Mo(110)/w-Al0.67Sc0.33N(0001)/Mo(110) capacitor in short circuit, 8 cation planes thick, ordered alloy with zigzag chains of the rarer cation, bcc Mo strained to fit the film, abrupt single-domain model, with Al in place of all the outermost cations at its top interface, polarized away from the top interface
functional: r2SCAN+rVV10
remark: not checked against measurements
zero-field out-of-plane polarisation of the structure at the film centre, referenced to the layered hexagonal structure: 110.0 μC cm⁻²
dielectric displacement at the film centre: 111.3 μC cm⁻²
out-of-plane lattice strain in the center of the film relative to bulk under the same in-plane strain: 0.4 %
bulk ⟨Δz⟩ (mean out-of-plane polar cation–anion offset): 0.50 Å

wurtzite Zn0.67Mg0.33O(0001) film sandwiched between Zr-terminated ZrN(111) electrodes under short-circuit conditions, 8 cation planes thick, ordered alloy with zigzag chains of the rarer cation, rock-salt ZrN strained to fit the film, single domain
functional: r2SCAN+rVV10
remark: not checked against measurements; an interface reacted; carriers spilled into the film in r2SCAN+rVV10, so barriers and fields reflect a pinned band edge, not the interface
zero-field out-of-plane polarisation of the structure at the film centre, referenced to the layered hexagonal structure: 79.8 μC cm⁻²
dielectric displacement at the film centre: 78.1 μC cm⁻²

Pt(111)/w-AlN(0001)/Pt(111) capacitor in short circuit, 8 cation planes thick, fcc Pt strained to fit the film, abrupt single-domain model, with 1/3 N removed for each outermost cation at its top interface, polarized away from the top interface
functional: r2SCAN+rVV10
remark: not checked against measurements; an electrode reconstructed
zero-field out-of-plane polarisation of the structure at the film centre, referenced to the layered hexagonal structure: 136.6 μC cm⁻²
dielectric displacement at the film centre: 137.8 μC cm⁻²
out-of-plane lattice strain in the center of the film relative to bulk under the same in-plane strain: 0.2 %

short-circuited Au(001)/PbTiO3(001)/Au(001) capacitor with a tetragonal P4mm film, 17 cation planes thick, ending in PbO, fcc Au strained to fit the film, abrupt single-domain model
functional: r2SCAN+rVV10
remark: not checked against measurements; the electrode is strained by up to 5.7%
zero-field P⊥ of the film-center structure: 68.2 μC cm⁻²
dielectric displacement at the film centre: 66.1 μC cm⁻²
out-of-plane lattice strain in the center of the film relative to bulk under the same in-plane strain: -2.8 %

ferroelectric o-phase (Pca21) Hf0.5Zr0.5O2 (001) layer between two grounded Mo (110) contacts, 8 cation planes thick, ordered alloy, bcc Mo strained to fit the film, abrupt single-domain model, polarization counted from cubic fluorite, with V in place of all the outermost cations and 1/2 O added for each outermost cation at its top interface, polarized toward the top interface
functional: r2SCAN+rVV10
remark: not checked against measurements
zero-field OOP polarization of the mid-film geometry (ref. cubic fluorite): 59.9 μC cm⁻²
out-of-plane lattice strain in the center of the film relative to bulk under the same in-plane strain: -0.3 %
bulk ⟨Δz⟩ (mean out-of-plane polar cation–anion offset): 0.29 Å